TaNbCN [P3m1], B substituting for C, 1 in 9 by DFT-PBEsol -> D(E) averaged from about 0.4 eV below to about 0.4 eV above EF 0.526 states/eV per atom
PdSi [P213], Sn_{Si}, 1 in 16 by DFT-PBEsol -> D(E) averaged from about 0.4 eV below to about 0.4 eV above EF 0.381 states/eV per atom
HfN3Zr2 [P-3m1] by MS2 -> D(E) averaged from about 0.4 eV below to about 0.4 eV above EF 0.303 states/eV per atom
Cr3Si [Pm-3n], As substituting for Si, 25% As by DFT-PBEsol -> D(E) averaged from about 0.4 eV below to about 0.4 eV above EF 0.713 states/eV per atom
Fe3Sn [P63/mmc], neutral V_{Sn}, 24-atom cell by DFT-PBEsol -> D(E) averaged from about 0.4 eV below to about 0.4 eV above EF 0.752 states/eV per atom, spin polarisation in the vicinity of the Fermi level -26.57 %, total spin moment ms of the cell 41.13 μB, largest local magnetic moment (spin contribution) 2.367 μB
AsFeNa [P4/nmm], Co_{Fe}, 1 in 8 by rSCAN -> D(E) averaged from about 0.4 eV below to about 0.4 eV above EF 0.455 states/eV per atom
Co7Fe9 [Pm-3m], Ru_{Fe} (next to 8 Fe), 11.1% Ru by DFT-PBEsol (remark: doubtful) -> D(E) averaged from about 0.4 eV below to about 0.4 eV above EF 0.837 states/eV per atom
CoNiCu4 [R-3m], Ga substituting for Ni, 1 in 4 by DFT-PBEsol -> D(E) averaged from about 0.4 eV below to about 0.4 eV above EF 1.002 states/eV per atom, spin polarisation in the vicinity of the Fermi level -47.81 %, total spin moment ms of the cell 6.116 μB, largest local magnetic moment (spin contribution) 1.498 μB
CaHfMg4 [P-6m2], neutral V_{Hf}, 36-atom cell by DFT-r2SCAN -> D(E) averaged from about 0.4 eV below to about 0.4 eV above EF 0.829 states/eV per atom
CoNi4Al2Si3 [Amm2], Ag substituting for Ni (next to 2 Al, 6 Ni and 6 Si), 12.5% Ag by DFT (LDA) -> D(E) averaged from about 0.4 eV below to about 0.4 eV above EF 0.381 states/eV per atom
rocksalt AsZr, neutral V_{As}, 32-atom cell by DFT-PBE -> D(E) averaged from about 0.4 eV below to about 0.4 eV above EF 0.544 states/eV per atom
PtNi2Al3 [Cmmm] by LDA (VWN) -> D(E) averaged from about 0.4 eV below to about 0.4 eV above EF 0.386 states/eV per atom
HfPtSe3Te [P3m1], Ti_{Hf}, 1 in 4 by PBE+D3(BJ) -> D(E) averaged from about 0.4 eV below to about 0.4 eV above EF 0.299 states/eV per atom
PdSe2 [Pa-3], Sb substituting for Se, 1 in 16 by DFT (LDA) -> D(E) averaged from about 0.4 eV below to about 0.4 eV above EF 0.546 states/eV per atom
alpha-OSn, Cu_{Sn}, 1 in 16 by DFT-r2SCAN -> D(E) averaged from about 0.4 eV below to about 0.4 eV above EF 0.082 states/eV per atom, spin polarisation in the vicinity of the Fermi level -50.80 %, total spin moment ms of the cell 0.969 μB, largest local magnetic moment (spin contribution) 0.618 μB
BInP2 [P3m1], neutral B_{P} (3-fold site), 36-atom cell by DFT (LDA) -> D(E) averaged from about 0.4 eV below to about 0.4 eV above EF 0.136 states/eV per atom
Ni2Y [Fd-3m] by revPBE -> D(E) averaged from about 0.4 eV below to about 0.4 eV above EF 0.714 states/eV per atom
O4PbPt2 [P-1], N_{O} (site 4 of 4), 12.5% N by DFT-r2SCAN -> D(E) averaged from about 0.4 eV below to about 0.4 eV above EF 0.307 states/eV per atom
As3Ga4N [P-43m], Se_{As}, 1 in 12 by DFT (LDA) -> D(E) averaged from about 0.4 eV below to about 0.4 eV above EF 0.081 states/eV per atom
GaIn2S3Se [P3m1], Sb_{In} (6-fold site), 1 in 8 by r2SCAN+D3(BJ) -> D(E) averaged from about 0.4 eV below to about 0.4 eV above EF 0.355 states/eV per atom
GaGeV6 [Pm-3], neutral v_{Ge}, 32-atom cell by DFT-PBEsol -> D(E) averaged from about 0.4 eV below to about 0.4 eV above EF 1.411 states/eV per atom, total spin moment ms of the cell 0.000 μB, largest local magnetic moment (spin contribution) 0.000 μB
CuAl2-type NiTa2 by LAK -> D(E) averaged from about 0.4 eV below to about 0.4 eV above EF 0.802 states/eV per atom
Ge3C [P3m1], In substituting for Ge (next to 4 Ge), 1 in 27 by DFT-PBEsol -> D(E) averaged from about 0.4 eV below to about 0.4 eV above EF 0.229 states/eV per atom
Ga3Nb2Zr3 [P63/mcm], Cd_{Ga}, 1 in 12 by r2SCAN+rVV10 -> D(E) averaged from about 0.4 eV below to about 0.4 eV above EF 0.625 states/eV per atom
Au5CuSn6 [R-3], neutral Au vacancy (site 3 of 3), 24-atom cell by DFT-r2SCAN -> D(E) averaged from about 0.4 eV below to about 0.4 eV above EF 0.349 states/eV per atom
Pt by revPBE (remark: doubtful) -> D(E) averaged from about 0.4 eV below to about 0.4 eV above EF 1.546 states/eV per atom
CGeSi2 [R3m], Sb_{Si} (3-fold site), 7.14% Sb by GFN1-xTB (tight binding) -> D(E) averaged from about 0.4 eV below to about 0.4 eV above EF 0.132 states/eV per atom
CHf7N7Zr [P1], S_{N} (site 1 of 7), 1 in 14 by DFT-PBEsol -> D(E) averaged from about 0.4 eV below to about 0.4 eV above EF 0.237 states/eV per atom
As2Nb3P2Ta [Cm], S_{P} (next to 6 Nb), 16.7% S by DFT-PBEsol -> D(E) averaged from about 0.4 eV below to about 0.4 eV above EF 0.255 states/eV per atom
Nb2S5Se3Sn2 [Cm] by r2SCAN+rVV10 (remark: doubtful: the average over energy may be far from the value at the Fermi level itself, and can even change the other way) -> D(E) averaged from about 0.4 eV below to about 0.4 eV above EF 0.342 states/eV per atom
CN3Ti4 [R-3m], neutral V_{Ti} (next to 3 C and 3 N), 32-atom cell by DFT-r2SCAN -> D(E) averaged from about 0.4 eV below to about 0.4 eV above EF 0.314 states/eV per atom
SrAl2Si2 [P-3m1], Sn substituting for Al, 1 in 12 by LAK -> D(E) averaged from about 0.4 eV below to about 0.4 eV above EF 0.109 states/eV per atom